Computed values

orthorhombic PdNb3 [Cmmm]
functional: HSE06 hybrid DFT
cell volume per atom: 16.9 Å³/atom

tetragonal CdMgSe2 [P-4m2], -1.2% (001) biaxial strain
functional: DFT-LDA
cell volume per atom: 26.7 Å³/atom